(111)-oriented SrZrO3/BaZrO3 perovskite superlattice, alternating 3 and 1 cation planes, zero stress
functional: DFT (PBEsol)
remark: not checked against measurements
energy with respect to 0.75 SrZrO3 + 0.25 BaZrO3 in their perovskite phases: 36.8 meV per formula unit